Simulation summary

Bis(cyclopentadienyl)cobalt adsorbed on a full inhibitor layer of (dimethylamino)trimethylsilane (bound by SiMe3(NMe2) → SiC5H14N* + ½ H2; 1.9 per nm²), less one molecule per cell, on bare Ru(0001) (1.57 nm² cell) was studied in r²SCAN+rVV10, where its shortest distance from the molecule's C to the surface's Ru equals 2.24 Å, its height of the precursor's Co above the undisturbed layer's top heavy atom equals -0.6 Å and its net Bader charge of the adsorbed molecule equals -0.28 e.